Calculated properties

When GaMg₃(111) surface [#221] (5.0 Å thick film) is calculated with r²SCAN-L, the surface energy σ is 0.58 J/m2.